r2SCAN gives gallogermanate bromide sodalite (Na$_{4}$Ga$_{3}$Ge$_{3}$O$_{12}$Br) a shortest Ge–O distance of 1.75 Å, a shortest Ga–O distance of 1.83 Å, a shortest Na–O distance of 2.29 Å and a shortest Na–Br distance of 2.81 Å.